DFT results

Within PBEsol, with the gap widened to HSE06's, ScAl₃N₄ [Cm] is found to have a high-frequency dielectric constant with the band gap corrected to the HSE06 value of 4.6 and a static permittivity ε_s (HSE06-corrected band gap) of 9.4.
zinc-blende ZnSe [F-43m] was studied in PBEsol, with the gap widened to HSE06's, where its high-frequency dielectric constant with the band gap corrected to the HSE06 value equals 6.2 and its static permittivity ε_s (HSE06-corrected band gap) equals 9.3.